Calculated properties

Q: What does r2SCAN give for a neutral Ti_Cr center in rhombohedral Ti3CrN4 in R-3m (supercell of 32 atoms)?
A: The near-Fermi-level density of states (DOS, window half-width ≈ 0.4 eV) is 0.390 states/eV per atom, the DOS spin polarization near EF is -6.21 %, the total magnetization of the cell is 5.662 Bohr magnetons and the highest spin moment of any atom is 2.318 Bohr magnetons.

Task: estimate the HSE06 result for an Al_Ni center (10-fold site) in monoclinic PtPd3Ni4Si8 in Pm (1 of 8 replaced).
Answer: near-Fermi-level density of states (DOS, window half-width ≈ 0.4 eV) 0.232 states/eV per atom

Task: estimate the optB88-vdW result for a neutral V_W center (site 1 of 3) in tetragonal ordered W0.625Mo0.375 in P4/mmm (supercell of 32 atoms).
Answer: near-Fermi-level density of states (DOS, window half-width ≈ 0.4 eV) 0.605 states/eV per atom

Task: estimate the r2SCAN result for a neutral V_Al center in hexagonal Nb2NiAl3 in P63/mmc (supercell of 36 atoms).
Answer: near-Fermi-level density of states (DOS, window half-width ≈ 0.4 eV) 0.578 states/eV per atom

Q: What does r2SCAN give for tetragonal Fe11Co5 in P4/mmm?
A: The near-Fermi-level density of states (DOS, window half-width ≈ 0.4 eV) is 0.370 states/eV per atom, the DOS spin polarization near EF is -28.00 % and the highest spin moment of any atom is 2.916 Bohr magnetons.

Q: What does HSE06 give for a Ga_Sn center in rhombohedral PdAu2Sn3 in R-3c (16.7% Ga doping)?
A: The near-Fermi-level density of states (DOS, window half-width ≈ 0.4 eV) is 0.300 states/eV per atom.

Q: What does LDA give for Ru substituting for Fe in Mn3FeSi4 in R3 (1 in 4)?
A: The near-Fermi-level density of states (DOS, window half-width ≈ 0.4 eV) is 0.930 states/eV per atom, the DOS spin polarization near EF is -9.55 %, the total magnetization of the cell is 6.861 Bohr magnetons and the highest spin moment of any atom is 0.600 Bohr magnetons.

Q: What does optB86b-vdW give for tetragonal V3RhAu in I4mm?
A: The near-Fermi-level density of states (DOS, window half-width ≈ 0.4 eV) is 0.912 states/eV per atom.

Q: What does PBEsol give for a Si_Al center (site 1 of 3) in orthorhombic LaScAl4 in Pmma (1 of 16 replaced)?
A: The near-Fermi-level density of states (DOS, window half-width ≈ 0.4 eV) is 0.539 states/eV per atom.

Task: estimate the r2SCAN result for a neutral V_Cu center in hexagonal ZrCuSn in P63mc (supercell of 36 atoms).
Answer: near-Fermi-level density of states (DOS, window half-width ≈ 0.4 eV) 0.374 states/eV per atom

Q: What does PBEsol give for a neutral Al_Nb center in L21 NbCo2Al (supercell of 32 atoms)?
A: The near-Fermi-level density of states (DOS, window half-width ≈ 0.4 eV) is 0.531 states/eV per atom, the DOS spin polarization near EF is 24.82 %, the total magnetization of the cell is 13.93 Bohr magnetons and the highest spin moment of any atom is 0.979 Bohr magnetons.

Task: estimate the PBEsol result for monoclinic ordered Sc3Hf0.5Ti1.5N4 in Cm.
Answer: near-Fermi-level density of states (DOS, window half-width ≈ 0.4 eV) 0.373 states/eV per atom and ΔH_mix relative to Sc3Hf2N4 (R-3m) and Sc3Ti2N4 (R-3m) 5.601 meV atom⁻¹

Task: estimate the r2SCAN result for rhombohedral Hf2Ta2C3 in R3m (remark: doubtful: the average over energy may be far from the value at the Fermi level itself, and can even change the other way).
Answer: near-Fermi-level density of states (DOS, window half-width ≈ 0.4 eV) 0.383 states/eV per atom

Q: What does N12 give for orthorhombic Co6Ga5Al in Cmmm?
A: The near-Fermi-level density of states (DOS, window half-width ≈ 0.4 eV) is 0.600 states/eV per atom.

Q: What does r2SCAN give for Zr6PtPd in Pm-3?
A: The near-Fermi-level density of states (DOS, window half-width ≈ 0.4 eV) is 1.059 states/eV per atom.

Q: What does HSE06 give for orthorhombic Au5SnAs2 in Immm?
A: The near-Fermi-level density of states (DOS, window half-width ≈ 0.4 eV) is 0.295 states/eV per atom.

Task: estimate the PBEsol result for a neutral Fe_Pt center (next to 4 Fe, 4 Ni and 4 Pt) in tetragonal FePt4Ni3 in P4mm (supercell of 32 atoms).
Answer: near-Fermi-level density of states (DOS, window half-width ≈ 0.4 eV) 1.206 states/eV per atom, DOS spin polarization near EF -33.82 %, total magnetization of the cell 27.05 Bohr magnetons and highest spin moment of any atom 2.998 Bohr magnetons

Task: estimate the r2SCAN result for a neutral V_Ta center (site 2 of 2) in monoclinic Ta2NbW3C6 in Cm (supercell of 24 atoms).
Answer: near-Fermi-level density of states (DOS, window half-width ≈ 0.4 eV) 0.430 states/eV per atom

Task: estimate the rVV10 result for Bi3Se4 in R-3m.
Answer: near-Fermi-level density of states (DOS, window half-width ≈ 0.4 eV) 0.406 states/eV per atom

Task: estimate the r2SCAN+rVV10 result for BaNiGe in Cmce.
Answer: near-Fermi-level density of states (DOS, window half-width ≈ 0.4 eV) 0.691 states/eV per atom

Q: What does TASK give for tetragonal Sr5Ge2Si in I4/mcm?
A: The near-Fermi-level density of states (DOS, window half-width ≈ 0.4 eV) is 0.235 states/eV per atom.

Q: What does TM give for Cl substituting for O in YAsO in Cm (1 in 10)?
A: The near-Fermi-level density of states (DOS, window half-width ≈ 0.4 eV) is 0.153 states/eV per atom.

Q: What does PBEsol give for In substituting for Al in AuAl in P-6m2 (3.7% In)?
A: The near-Fermi-level density of states (DOS, window half-width ≈ 0.4 eV) is 0.302 states/eV per atom.

Q: What does vdW-DF3-opt2 give for an Y_Pd center in trigonal Pd2In3 in P-3m1 (8.33% Y doping)?
A: The near-Fermi-level density of states (DOS, window half-width ≈ 0.4 eV) is 0.354 states/eV per atom.

Task: estimate the LDA result for a Zn_Ni center in cubic Ti3Ni in Pm-3n (1 of 8 replaced).
Answer: near-Fermi-level density of states (DOS, window half-width ≈ 0.4 eV) 1.324 states/eV per atom

Q: What does LDA give for an In_Ag center in tetragonal LaAg2Al2 in I4/mmm (25% In doping)?
A: The near-Fermi-level density of states (DOS, window half-width ≈ 0.4 eV) is 0.481 states/eV per atom.

Q: What does OFR2 give for tetragonal TiNb3C2N2 in I4/mmm?
A: The near-Fermi-level density of states (DOS, window half-width ≈ 0.4 eV) is 0.423 states/eV per atom.

Q: What does HSE06 give for a neutral Vac_Mo center in trigonal TiV2MoN4 in P3m1 (supercell of 32 atoms)?
A: The near-Fermi-level density of states (DOS, window half-width ≈ 0.4 eV) is 0.347 states/eV per atom.

Task: estimate the HSE06 result for an Ir_In center (6-fold site) in trigonal Ni2In3 in P-3m1 (1 of 18 replaced).
Answer: near-Fermi-level density of states (DOS, window half-width ≈ 0.4 eV) 0.333 states/eV per atom

Q: What does PBEsol give for orthorhombic AgCu2Al3In in Amm2?
A: The near-Fermi-level density of states (DOS, window half-width ≈ 0.4 eV) is 0.358 states/eV per atom.

Task: estimate the HSE06 result for a Zr_Ti center in tetragonal TiAuAl2 in P4/mmm (8.33% Zr doping).
Answer: near-Fermi-level density of states (DOS, window half-width ≈ 0.4 eV) 0.371 states/eV per atom

Task: estimate the LDA result for S substituting for Te (site 1 of 2) in Y8Bi3SbTe4 in R-3m (1 in 8).
Answer: near-Fermi-level density of states (DOS, window half-width ≈ 0.4 eV) 0.424 states/eV per atom